DFT results

| Formula | Space group | Functional | Real relative permittivity (n² − k²) at 633 nm | Absorptive part ε2 of the complex permittivity for 633 nm light |
|---|---|---|---|---|
| Zr₂SeS₂ | C2/m, No. 12 | r2SCAN meta-GGA | -1.3 | 5.3 |
| intermetallic LaSn₅ | Immm, No. 71 | r2SCAN meta-GGA | -16 | 26 |
| intermetallic La₂Au₃Al₄Sn | P4̄m2, No. 115 | r2SCAN meta-GGA | 0.22 | 21 |
| Ca2YCu9 | R-3m | r2SCAN meta-GGA | -8.6 | 10 |
| HfNb₄Sb₄ (hafnium niobium antimonide) | I4/m, No. 87 | r2SCAN meta-GGA | 4.3 | 20 |
| Ca2Al7 | R-3m | r2SCAN meta-GGA | -14 | 27 |
| SrZr₂N₃ (strontium zirconium nitride) | Immm, No. 71 | r2SCAN meta-GGA | 3.7 | 3.6 |
| La₃Zn₂Ge (lanthanum zinc germanide) | P3̄m1, No. 164 | r2SCAN meta-GGA | -6.2 | 23 |
| La₃RhAuO (lanthanum rhodium gold oxide) | P2₁/m, No. 11 | r2SCAN meta-GGA | -0.90 | 11 |
| Mg4Pt2InAl | P-6m2 | r2SCAN meta-GGA | 2.6 | 18 |
| YRh₂B₂ (yttrium rhodium boride) | I4/mmm, No. 139 | r2SCAN meta-GGA | 2.5 | 16 |
| hexagonal InNi₂ | - | r2SCAN meta-GGA | -4.4 | 11 |
| Co2Al5 | P63/mmc | r2SCAN meta-GGA | 9.5 | 24 |
| intermetallic BaIrGa | P6₃/mmc, No. 194 | r2SCAN meta-GGA | 6.5 | 28 |
| intermetallic MgRhCuAu | Pmmm, No. 47 | r2SCAN meta-GGA | -5.3 | 17 |
| MgZn6Ga12 | R-3 | r2SCAN meta-GGA | -38 | 26 |
| Tb2Ru3Si5 | Ibam | r2SCAN meta-GGA | 8.5 | 15 |
| SrCa2Pd9 | R-3m | r2SCAN meta-GGA | -7.1 | 21 |
| CaMo13P9 | P-6m2 | r2SCAN meta-GGA | 3.5 | 22 |
| intermetallic Sc₂NiIrIn₄ | Amm2, No. 38 | r2SCAN meta-GGA | 0.06 | 19 |
| intermetallic Sc₂MgPd₄Al | R3̄m, No. 166 | r2SCAN meta-GGA | -3.0 | 5.9 |
| LaYCo₄P₄ (lanthanum yttrium cobalt phosphide) | P4/mmm, No. 123 | r2SCAN meta-GGA | 2.4 | 14 |
| SrOs₂P₂ (strontium osmium phosphide) | I4/mmm, No. 139 | r2SCAN meta-GGA | 3.3 | 11 |
| Sc | P6₃/mmc, No. 194 | r2SCAN meta-GGA | -2.2 | 15 |